Simulation summary

Compound, Space group, System, Functional, Remark, Result
H interstitial near the o-Hf0.5Zr0.5O2(100)/a-Al2O3 interface, -, "1.4 Å into the orthorhombic Hf0.5Zr0.5O2 from interface 1, bonded to 1 O + 1 Zr at charge +1, bonded to 2 Hf + 1 Zr at charge -2, Fermi level at the VBM of orthorhombic Hf0.5Zr0.5O2, against H2 molecules", HSE, "one site in one model; the H stays a proton, with its electrons on the stack's own atoms; not checked against measurements", formation energy (charge 0) 2.38 eV
amorphous InGaZnO_x (In/Ga/Zn molar ratio 1/1/2), -, "O atom (neighbours Ga at 1.87 Å (which has 3 O), Ga at 1.88 Å (4 O), In at 2.08 Å (4 O); 3.0 Å from the defect) at an O vacancy holding one H (charge 0; as H on metal; the missing O was bonded to 2 Ga and 1 Zn; nearest metals Ga at 1.5 Å, Zn at 2.0 Å, In at 3.0 Å, Zn at 3.2 Å and Zn at 3.3 Å)", LAK on r²SCAN geometries, a learned potential made the glass; this form is never the stable one in HSE06, net s spin on the atom (in its PAW sphere) 0.009 electrons; net p spin on the atom (in its PAW sphere) 0.048 electrons
zinc-blende AlAs, -, "point defect Fe_Al, ground-state configuration in each charge state", HSE, not checked against measurements, "isotropic principal value of the elastic dipole (positive if it expands the crystal) (charge -1, Fermi level at the valence band top) 1.2 eV"
HF-induced W–N bond rupture in the oxidized tungsten nitride surface model WO2(OH)-NHWO2OH under aqueous conditions, -, "extra explicit waters: 3, etchant: 1 M, path: new group binds to the metal first", ωB97M-V/SMD//B3LYP-D4, "this method missed its lab check; the metal has fewer neighbors than in many solids, so may react far more easily than its film; the metal may hold too few waters; ωB97M-V's barriers on metals are below measured ones; forms with a further bridge, which can be much lower, were left out", "Gibbs energy barrier at 25 °C (largest rise from the reactants or any minimum reached first) 8.0 kJ/mol; log10 of the Eyring rate per bond in s⁻¹ (25 °C, 1 mol/L of etchant) 11.4"
"Al-V co-doped m-HfO2 (P21/c), 3.12 cat% Al and 3.12 cat% V", -, "zero stress, one Hf30AlVO64 special quasirandom structure (SQS)", HSE06 on r²SCAN+rVV10 geometries, not checked against measurements, highest filled level relative to the polar Pca21 phase's (aligned at the anions) 0.05 eV; lowest empty level relative to the polar Pca21 phase's (aligned at the anions) 0.04 eV
amorphous indium zinc oxide with an atomic In:Zn ratio of 1:5, -, "O atom (bonded to 4 Zn; 2.98 Å from the defect) at an O vacancy holding one H (charge -1; as H on metal; the missing O was bonded to 2 In and 1 Zn; nearest metals In at 1.7 Å, Zn at 1.8 Å, In at 2.6 Å, Zn at 2.8 Å and In at 3.0 Å)", LAK on r²SCAN geometries, "such values missed their lab check; a learned potential made the glass; it may ionize in a larger cell; metals trap two of the electrons, and in HSE06 such forms are almost never as stable as charge +1", quadrupole coupling C_Q of ¹⁷O 2.57 MHz
MgO, Fm-3m, "vanadium (V, which isn't a vacancy) on Mg's site, net spin 1 μB at charge +2 and 2 μB at charge +1", HSE, "such barriers missed their lab check, and real ones can be far lower", classical capture barrier from the configuration-coordinate curves (electron capture at charge +2) 2.29 eV; Marcus capture barrier (electron capture at charge +2) 2.36 eV; Marcus capture barrier (hole capture at charge +1) 0.06 eV
clean wurtzite ZnO(10-10), -, "ordered monolayer of the alcohol C4H10O (R-OH → RO* + H*, R = butyl, H* on a surface anion), molecular coverage 3.98 nm⁻², 2 per periodic cell", optB88-vdW on rev-vdW-DF2 geometries, "not checked against measurements; protons moved, so the layer isn't quite the equation's product", "reaction energy per molecule (from the uncoated surface and the gas, negative if favourable) -1.85 eV"